## Mn3PtS8 [R-3m, No. 166], freestanding sheet, 2 layers thick
rVV10 results
remark: doubtful: the gap is so narrow that the bands may be inverted
harmonic mean of the directional hole effective masses: 0.347 m0

## Rh3Zn2Al [Cmmm, No. 65]
PET-OMAD-S (machine-learned potential) results
Hill shear modulus: 90.19 GPa
Young's modulus (Voigt–Reuss–Hill average): 233.5 GPa
Hill-averaged Poisson ratio: 0.295
polycrystalline P-wave velocity: 5.603 km s⁻¹
transverse elastic wave velocity in the polycrystal: 3.023 km s⁻¹
elastic Debye temperature θD: 426.4 K